When ScPdGa in P63/mmc, hexagonal is calculated with r2SCAN meta-GGA, the 4p-projected electron count per Ga site in the occupied bands is 2.5 and the centre of gravity of the occupied Ga 4p states with respect to the Fermi energy is -2.58 eV. When Ca2MgPd4Ga3 in P-4m2, tetragonal is calculated with r2SCAN meta-GGA, the unscreened Drude plasma frequency ħω_p is 4.41 eV, the lowest of the three principal unscreened plasma energies is 4.35 eV, the energy of the lowest plasmon mode is 10.95 eV, the −Re(ε)/Im(ε) at a wavelength of 633 nm is 1.0, the solar absorptance αs (opaque) is 30 % and the visible transmittance T_vis at a film thickness of 10 nm is 37 %.